HSE06 ΔSCF on r2SCAN+rVV10 geometries predicts that a surface N atom (bonded to 2 Si, and to As of the adsorbate; 0.3 Å below the adsorbate-free surface's top heavy atom) beside reacted AsH3 (split into AsH (on N and Si), H (on Si) and H (on N)) on bare β-Si3N4(0001) (coverage 0.67 per nm²) (remark: its lab check passed, but had no case like this; the surface is metastable, as it has a lower form; other products may be lower) has a N 1s binding energy (referenced to the vacuum level of the adsorbate-free surface, calibrated to one measured line) of 402.34 eV and a N 1s binding energy shift relative to the substrate peak of -0.32 eV.
r2SCAN ΔSCF on r2SCAN+rVV10 geometries predicts that an N atom (in C10H24N3W; bonded to C and W) of the adsorbed product of the step O-H* + W(NtBu)2(NMe2)2 → O-W(NtBu)2(NMe2)* + HNMe2 on hydroxylated monoclinic HfO2(-111) surface (2.3 terminal OH/nm², 2.3 bridging OH/nm²) (surface coverage 0.76 nm⁻²) (remark: its lab check passed, but had no case like this; the product may have lower forms) has a N 1s binding energy (referenced to the vacuum level of the adsorbate-free surface, calibrated to one measured line) of 402.35 eV.